Simulation summary

According to LAK, InGaAlSb3 [Imm2] (remark: doubtful: it includes the strain energy of another functional's geometry) has an energy relative to the Cm phase (form 1) of 0.220 meV/atom.